Relaxed structures from a DFT study of a Ga vacancy near the interface of Al2SiO5 on GaN(0001)

They can include metastable forms and reference structures, such as a clean host or a free molecule. Learned potentials proposed many of the starting structures, and made any amorphous part.

A periodic cell (Al60Ga149H8N150O152Si30, net moment 1 μB), relaxed in HSE06:
549
Lattice="11.037 11.47 0 -11.92 11.47 0 0.5053 -0.5656 23.5528" pbc="T T T"
N -10.485 10.138 0.048
N 0.994 10.137 0.05
N -8.335 12.396 0.036
N 3.145 12.396 0.038
N 0.466 1.665 0.064
N 2.694 3.965 0.093
N -3.409 5.552 0.087
N -1.198 7.847 0.073
N -4.244 8.604 0.056
N 7.239 8.605 0.059
N -2.098 10.871 0.082
N 9.379 10.873 0.085
N 0.029 13.134 0.067
N 2.254 15.435 0.099
N -3.844 17.023 0.088
N -1.636 19.319 0.074
Ga 3.636 7.537 0.537
Ga -3.46 12.196 0.494
Ga 8.015 12.195 0.502
Ga -6.537 12.963 0.499
Ga 4.942 12.963 0.502
Ga -4.345 15.202 0.548
Ga 3.195 19.006 0.539
Ga -0.798 3.005 0.644
Ga 1.414 5.296 0.628
Ga -1.607 6.006 0.614
Ga -4.786 6.825 0.631
Ga -5.632 9.832 0.564
Ga 5.848 9.835 0.564
Ga -8.662 10.556 0.593
Ga 2.817 10.557 0.594
Ga -1.232 14.474 0.648
Ga 7.128 15.202 0.552
Ga -7.414 15.984 0.583
Ga 4.066 15.986 0.589
Ga 0.979 16.77 0.638
Ga -2.044 17.478 0.618
Ga -5.225 18.295 0.631
Ga 0.583 8.334 0.659
Ga -2.545 9.082 0.727
Ga -11.812 11.382 0.72
Ga -0.333 11.381 0.72
Ga -9.68 13.664 0.69
Ga 1.802 13.663 0.696
Ga 0.146 19.804 0.663
Ga -2.982 20.554 0.729
N -3.881 3.74 2.52
N -7.862 7.562 2.537
N 3.615 7.564 2.534
N -5.633 9.88 2.529
N 5.848 9.884 2.529
N -3.449 12.159 2.476
N 8.029 12.159 2.484
N -6.523 12.915 2.48
N 4.956 12.916 2.483
N -4.32 15.21 2.516
N -0.792 2.98 2.591
N 1.425 5.295 2.581
N -1.655 6.04 2.572
N -4.757 6.81 2.587
N 0.559 8.335 2.59
N -2.534 9.101 2.642
N -8.722 10.616 2.554
N 2.757 10.62 2.556
N -11.824 11.379 2.637
N -0.346 11.38 2.637
N -9.63 13.663 2.615
N 1.852 13.664 2.619
N -1.228 14.451 2.593
N -7.411 15.968 2.555
N 4.069 15.969 2.559
N 0.987 16.767 2.588
N -2.091 17.512 2.572
N -5.197 18.282 2.586
N 0.122 19.804 2.594
N -2.971 20.572 2.643
Ga 0.525 1.702 3.246
Ga -2.569 2.468 3.175
Ga 2.748 3.998 3.189
Ga -0.339 4.767 3.209
Ga -3.434 5.525 3.182
Ga -6.534 6.289 3.174
Ga 4.945 6.29 3.165
Ga 1.881 7.064 3.224
Ga -1.206 7.817 3.231
Ga -4.325 8.593 3.204
Ga 7.157 8.598 3.201
Ga -7.399 9.34 3.176
Ga 4.08 9.344 3.17
Ga -10.474 10.117 3.236
Ga 1.004 10.117 3.234
Ga -2.129 10.899 3.223
Ga 9.35 10.9 3.226
Ga -5.203 11.655 3.163
Ga 6.274 11.658 3.171
Ga -8.278 12.393 3.188
Ga 3.204 12.396 3.196
Ga 0.088 13.172 3.249
Ga -3.006 13.936 3.167
Ga -6.086 14.698 3.156
Ga 5.392 14.699 3.165
Ga 2.31 15.468 3.197
Ga -0.775 16.238 3.214
Ga -3.87 16.997 3.172
Ga 1.445 18.534 3.235
Ga -1.644 19.288 3.233
N -2.553 2.465 5.132
N -3.431 5.524 5.14
N -6.531 6.291 5.133
N 4.948 6.293 5.129
N -7.406 9.352 5.142
N 4.074 9.357 5.133
N -5.195 11.649 5.123
N 6.28 11.654 5.133
N -8.291 12.397 5.144
N -2.99 13.93 5.122
N -6.083 14.7 5.12
N 5.394 14.701 5.124
N -3.864 16.998 5.127
N 0.536 1.697 5.191
N 2.743 3.99 5.152
N -0.336 4.759 5.155
N 1.865 7.065 5.167
N -1.211 7.83 5.177
N -4.323 8.593 5.156
N 7.159 8.601 5.152
N -10.489 10.123 5.183
N 0.989 10.123 5.182
N -2.115 10.893 5.167
N 9.366 10.894 5.171
N 3.192 12.403 5.154
N 0.099 13.167 5.193
N 2.304 15.46 5.155
N -0.773 16.23 5.159
N 1.43 18.534 5.18
N -1.649 19.301 5.178
Ga 4.512 4.511 5.748
Ga 6.719 6.805 5.744
Ga -4.308 15.21 5.74
Ga 0.096 -0.089 5.826
Ga 2.31 2.203 5.795
Ga -0.791 2.98 5.786
Ga -3.88 3.737 5.765
Ga 1.427 5.277 5.779
Ga -1.662 6.036 5.771
Ga -4.769 6.8 5.765
Ga -7.833 7.568 5.795
Ga 3.636 7.577 5.773
Ga 0.555 8.344 5.821
Ga -2.556 9.102 5.788
Ga 8.927 9.103 5.79
Ga -5.648 9.866 5.786
Ga 5.829 9.869 5.785
Ga -8.722 10.617 5.816
Ga 2.757 10.622 5.812
Ga -0.347 11.383 5.821
Ga -3.438 12.161 5.79
Ga 8.041 12.162 5.793
Ga -6.528 12.914 5.753
Ga 4.952 12.926 5.777
Ga 1.872 13.681 5.807
Ga -1.229 14.448 5.782
Ga 4.071 15.98 5.77
Ga 0.994 16.742 5.792
Ga -2.097 17.509 5.771
Ga 0.117 19.814 5.824
N -0.78 2.982 7.738
N -3.877 3.733 7.718
N 4.508 4.513 7.728
N 1.435 5.282 7.726
N -1.647 6.035 7.713
N -4.773 6.798 7.717
N 6.719 6.802 7.691
N -7.832 7.564 7.74
N 3.631 7.574 7.714
N -2.554 9.1 7.739
N 8.932 9.098 7.743
N -5.654 9.87 7.741
N 5.823 9.868 7.741
N -3.43 12.164 7.741
N 8.054 12.161 7.743
N -6.543 12.919 7.696
N 4.942 12.933 7.725
N -1.222 14.45 7.732
N -4.302 15.211 7.688
N 4.063 15.981 7.723
N 0.996 16.746 7.739
N -2.086 17.511 7.715
N 0.089 -0.094 7.79
N 2.307 2.197 7.763
N 0.566 8.359 7.774
N -8.731 10.616 7.783
N 2.749 10.619 7.775
N -0.359 11.38 7.783
N 1.865 13.676 7.776
N 0.128 19.83 7.777
Ga 2.749 4.003 8.338
Ga -3.427 5.533 8.303
Ga 4.949 6.302 8.322
Ga -1.213 7.826 8.343
Ga -5.209 11.667 8.345
Ga 6.273 11.666 8.344
Ga -6.081 14.706 8.274
Ga -3.866 17.007 8.294
Ga 0.522 1.698 8.389
Ga -2.541 2.477 8.374
Ga -0.322 4.764 8.359
Ga -6.533 6.28 8.396
Ga 1.888 7.06 8.387
Ga -4.326 8.582 8.357
Ga 7.157 8.584 8.352
Ga -7.409 9.328 8.425
Ga 4.064 9.329 8.423
Ga -2.133 10.873 8.416
Ga 9.349 10.872 8.418
Ga -8.278 12.393 8.403
Ga 3.2 12.395 8.403
Ga 0.083 13.169 8.385
Ga -2.98 13.948 8.368
Ga 5.382 14.718 8.361
Ga 2.312 15.476 8.387
Ga -0.765 16.232 8.351
Ga 1.449 18.529 8.383
Ga -1.644 19.297 8.355
Ga -10.489 10.14 8.468
Ga 0.988 10.146 8.452
N -3.406 5.543 10.228
N 4.986 6.536 10.242
N -5.901 14.538 10.18
N -3.842 17.021 10.226
N 0.487 1.683 10.35
N -2.528 2.494 10.335
N 2.495 3.939 10.276
N -0.308 4.762 10.314
N 1.884 7.064 10.325
N -1.191 7.813 10.272
N -4.338 8.567 10.299
N 7.154 8.581 10.292
N -5.216 11.693 10.271
N 6.266 11.695 10.269
N 0.067 13.165 10.349
N -2.952 13.962 10.331
N 5.373 14.734 10.308
N -0.75 16.228 10.302
N 1.454 18.524 10.316
N -1.61 19.284 10.292
N -7.409 9.295 10.379
N 4.059 9.303 10.378
N -2.175 10.866 10.394
N 9.306 10.863 10.396
N -8.284 12.377 10.375
N 3.198 12.39 10.372
N 2.298 15.476 10.356
N 4.498 17.725 10.354
N -10.506 10.172 10.484
N 0.973 10.189 10.452
Ga -1.654 6.047 10.848
Ga -2.079 17.515 10.849
Ga 2.272 2.144 10.924
Ga -3.881 3.793 10.854
Ga -4.76 6.774 10.882
Ga 6.761 6.791 10.908
Ga 0.55 8.348 10.909
Ga -5.636 9.875 10.902
Ga 5.838 9.882 10.892
Ga 4.96 12.937 10.936
Ga 1.848 13.676 10.881
Ga -4.273 15.281 10.88
Ga 0.141 19.792 10.938
Ga -0.777 3.011 10.983
Ga 1.414 5.35 11.024
Ga -2.57 9.024 10.99
Ga 8.918 9.027 10.992
Ga -0.439 11.412 11.036
Ga -3.486 12.191 10.961
Ga 7.995 12.189 10.956
Ga -6.544 12.898 10.995
Ga -1.204 14.478 10.972
Ga 4.057 15.974 11.041
Ga 0.992 16.772 10.955
Ga -7.841 7.516 11.104
Ga -8.671 10.579 11.117
Ga 2.8 10.601 11.103
Ga 11.034 11.404 11.05
Ga 3.586 7.541 11.166
H -2.424 8.681 12.478
H -2.889 20.128 12.476
O -5.462 10.346 12.61
O 5.987 10.31 12.611
O -3.911 3.827 12.703
O -1.689 5.676 12.689
O -4.63 6.402 12.666
O 0.835 8.26 12.696
O 1.787 13.555 12.742
O -4.342 15.301 12.712
O -2.134 17.139 12.692
O -5.067 17.883 12.678
O 0.515 19.657 12.746
O 2.188 2.013 12.754
O 7.883 12.549 12.824
O -3.588 12.562 12.83
O -6.478 13.3 12.814
O 5.006 13.288 12.798
O -0.423 0.373 12.9
O -0.381 3.164 12.888
O 1.171 5.468 12.905
O 3.518 7.138 12.933
O -8.186 10.445 12.88
O 3.271 10.469 12.873
O -0.842 11.851 12.892
O -0.811 14.631 12.878
O 3.709 15.627 12.91
O 0.735 16.928 12.854
O 3.118 18.535 12.879
O 3.972 4.069 13.096
Al -4.829 13.739 13.426
Al 6.661 13.732 13.416
Al 0.585 1.765 13.532
Al -0.364 4.836 13.513
Al -3.282 5.427 13.502
Al 0.17 13.246 13.513
Al -0.787 16.305 13.485
Al -3.728 16.902 13.516
Al 3.414 13.698 13.602
Al -8.091 13.782 13.638
Al 1.711 18.12 13.784
Al 2.228 6.537 13.895
Al -2.426 11.659 13.876
Al 9.037 11.65 13.88
O -3.326 10.083 14.005
O 8.133 10.079 13.997
Si -5.014 10.07 14.095
Si 6.447 10.057 14.094
Si 0.547 8.793 14.167
Si 0.111 20.289 14.178
Al -5.125 7.033 14.267
Al 6.338 7.019 14.287
O -10.147 10.2 14.443
Si -8.617 10.818 14.373
Si 2.854 10.791 14.379
Si 3.832 16.227 14.439
Si 4.283 4.678 14.542
O 1.336 10.17 14.465
O -1.428 20.331 14.467
O -3.356 7.022 14.612
O -5.529 8.639 14.605
O 5.949 8.631 14.633
O -0.971 8.822 14.566
O -8.471 12.38 14.642
O -3.799 18.493 14.622
O 2.997 12.361 14.651
O 5.559 5.574 14.845
Al 8.83 8.622 14.84
O 5.116 17.062 14.826
O -2.669 4.474 14.855
Al -2.644 8.618 14.859
O -3.143 15.945 14.876
O 1.187 7.511 15.043
O -4.808 13.864 15.102
O 6.673 13.881 15.087
O 3.649 14.715 15.128
O 2.51 16.976 15.097
O 0.722 19.008 15.067
O 0.758 1.726 15.205
O 2.977 5.474 15.217
O -5.425 11.165 15.174
O 6.041 11.173 15.155
O 0.338 13.189 15.185
O -0.278 5.263 15.289
O -7.762 14.675 15.314
O -0.721 16.728 15.26
O -2.2 12.227 15.453
O 9.249 12.234 15.452
O -7.925 10.292 15.831
O 3.56 10.286 15.836
Si -1.709 4.769 16.047
Si -2.142 16.233 16.031
Al 0.126 6.771 16.42
O -2.897 9.226 16.419
O 8.616 9.238 16.405
Al -0.334 18.237 16.422
Al 1.105 0.881 16.604
Al 5.176 11.088 16.641
Al 0.649 12.318 16.578
Si -5.232 13.9 16.601
Si 6.246 13.907 16.584
Al -6.295 11.067 16.657
Al 3.216 13.868 16.74
O 4.883 12.985 16.836
O -1.385 3.39 16.888
O -10.696 10.62 16.888
O 0.79 10.604 16.895
O -6.559 12.942 16.911
Al -8.206 13.84 16.855
O -1.803 14.85 16.859
O 1.729 3.506 17.043
Al 2.759 5.002 17.043
O -1.803 6.121 16.967
Al -2.409 12.827 17.002
Al 9.053 12.808 17.011
O 1.321 14.988 16.971
Al 2.333 16.512 16.964
O -2.215 17.585 16.959
O -5.353 15.347 17.247
O 6.165 15.354 17.236
O -9.197 12.453 17.344
O 2.271 12.465 17.307
O 1.464 6.192 17.442
O -0.298 8.165 17.383
Al -8.816 10.633 17.382
Al 2.668 10.645 17.387
O 1.022 17.659 17.415
O -0.753 19.647 17.361
O 7.347 13.084 17.542
O -4.102 13.108 17.551
O 3.896 6.592 17.747
Al -0.208 14.72 17.709
O 3.568 15.354 17.738
O 3.446 18.078 17.706
Al 0.197 3.253 17.755
O -4.778 6.776 17.761
O 6.713 6.773 17.763
Si -3.332 9.697 17.84
Si 8.15 9.696 17.822
O -4.942 10.131 17.784
O 6.541 10.129 17.763
O -0.182 1.396 17.897
O 3.976 3.851 17.879
O -0.61 12.864 17.879
Si 0.41 9.432 17.968
Si -0.044 20.911 17.953
Al -3.054 6.734 18.236
O -9.457 9.053 18.177
O 2.039 9.059 18.192
O -7.267 10.767 18.21
O 4.224 10.802 18.206
O -2.542 11.182 18.229
O 8.933 11.184 18.222
Al -3.482 18.201 18.231
Si -6.168 6.889 18.544
Al 2.416 7.328 18.467
Al 1.967 18.795 18.452
Si 5.327 6.894 18.555
Al -6.36 15.548 18.644
Al 5.113 15.546 18.602
O -3.029 8.442 18.825
O 8.459 8.442 18.808
O -0.179 4.106 19.22
Al -6.039 10.049 19.227
Al 5.452 10.063 19.218
O -0.224 10.195 19.205
O -0.597 15.57 19.17
O -0.674 21.663 19.199
O -2.662 5.318 19.293
O -6.517 8.293 19.299
O 4.98 8.306 19.295
Al -1.162 11.616 19.252
Al 10.309 11.614 19.254
O -3.076 16.782 19.277
Al -4.367 13.196 19.407
Al 7.089 13.197 19.399
O -2.332 2.552 19.488
O -2.748 14.019 19.492
O 5.4 5.587 19.587
O 4.923 17.043 19.564
Si -1.741 4.099 19.698
O -5.705 14.283 19.672
O 5.745 14.28 19.65
Si -2.146 15.564 19.677
O -4.823 11.55 19.982
O 6.661 11.541 19.971
O 2.065 6.972 20.073
O 1.628 18.43 20.056
O -0.797 0.9 20.903
O -1.227 12.37 20.902
O -6.128 10.019 21.085
O 5.35 10.026 21.084
O 1.416 2.57 21.317
O -1.38 3.82 21.323
O 2.319 4.73 21.32
O -2.09 7.309 21.317
O -10.182 11.097 21.313
O 1.302 11.095 21.314
O 0.978 14.039 21.325
O -1.783 15.295 21.304
O 1.883 16.196 21.324
O -2.527 18.774 21.317
O -5.129 7.485 21.361
O 6.354 7.494 21.369
O -8.554 9.042 21.376
O 2.929 9.045 21.38
O -3.446 9.844 21.357
O 8.036 9.846 21.355
O -4.251 13.438 21.366
O 7.205 13.431 21.358
O -7.308 14.104 21.428
O 4.162 14.079 21.429
Al -2.055 2.14 21.537
Al -5.819 5.868 21.521
Al 5.671 5.872 21.526
O 0.279 6.027 21.484
Si 2.417 6.357 21.51
O 4.051 6.679 21.518
Al -6.874 8.43 21.533
Al 4.61 8.437 21.535
O 0.233 8.648 21.469
Si -4.725 10.797 21.486
Si 6.755 10.797 21.484
Al -2.477 13.618 21.532
Si -5.673 14.404 21.528
Si 5.79 14.398 21.526
O -5.217 15.947 21.526
O 6.242 15.94 21.511
O -0.14 17.504 21.491
Si 1.966 17.826 21.505
O 3.602 18.146 21.517
O -0.21 20.12 21.466
Al 0.452 4.234 21.57
Al 0.027 15.705 21.594
Al -3.554 8.131 21.71
Al 7.931 8.133 21.714
Al 0.827 0.993 21.761
Al 3.047 3.212 21.799
Si -9.961 9.593 21.827
Si 1.52 9.591 21.828
Al 0.392 12.461 21.764
Al 2.607 14.677 21.808
Si -0.605 7.318 21.871
Si -1.042 18.789 21.873
H -2.942 4.998 22.622
H -1.588 10.224 22.618
H 9.887 10.229 22.621
H -7.88 11.832 22.571
H 3.6 11.834 22.573
H -3.38 16.47 22.622
N -4.743 11.126 23.258
N 6.736 11.125 23.258
N -2.018 1.929 23.435
N 2.313 6.524 23.378
N -2.448 13.404 23.432
N -5.605 14.159 23.429
N 5.87 14.16 23.429
N 1.872 17.995 23.381
N 0.21 4.171 23.519
N -6.007 5.715 23.541
N 5.474 5.716 23.544
N -6.85 8.739 23.501
N 4.63 8.741 23.503
N -0.225 15.643 23.528
